First-principles data

According to hybrid DFT (HSE06), a (110) slab of Ti8C3N2 in C2/m (10.2 Å thick layer) has an electronic density of states near the Fermi level (within about 0.2 eV) of 0.503 states/eV per atom. According to DFT (PBEsol), Au3In5Sb in Imm2 has an electronic density of states near the Fermi level (within about 0.2 eV) of 0.318 states/eV per atom, a Hill shear modulus of 20.18 GPa, a VRH Young's modulus of 55.51 GPa, a ν (Hill average) of 0.375, a longitudinal wave velocity of the polycrystalline aggregate of 3.177 km/s and a polycrystalline transverse sound velocity of 1.419 km/s. According to DFT (r2SCAN), a film, in (110) orientation, of RuCuZn2 (~8 Å thick, outermost Cu replaced by Pd) has an electronic density of states near the Fermi level (within about 0.2 eV) of 0.816 states/eV per atom. According to DFT (r2SCAN), the (010) surface of Nb3B4 in Immm (6.6 Å film) has an electronic density of states near the Fermi level (within about 0.2 eV) of 0.575 states/eV per atom.